PBEsol run on Si: the Si(001) surface with 1 B, 1 Ge and 1 Si added, structure 622a3e finished: energy relative to the starting structure = 0.05 eV